[LDA] WNbO4 (P-6m2, No. 187), neutral vacancy on the O sublattice (next to 3 Nb), 24-atom cell (remark: doubtful): DOS near EF (about ±0.4 eV) = 0.329 states/eV per atom
[LAK] ordered Ta3Sn0.25Ge0.25Si0.5 (Fm-3, No. 202): DOS near EF (about ±0.4 eV) = 0.835 states/eV per atom
[PBEsol] ordered Ta0.75Nb0.25 (Fm-3m, No. 225), Li-on-Ta substitution (next to 4 Nb and 4 Ta), 1 in 24: DOS near EF (about ±0.4 eV) = 1.211 states/eV per atom
[PBEsol] RuHfSr2O6 (C2/m, No. 12): DOS near EF (about ±0.4 eV) = 0.298 states/eV per atom, spin polarisation of the electronic states near the Fermi level = -66.49 %, largest local spin magnetic moment μ_spin = 1.381 Bohr magnetons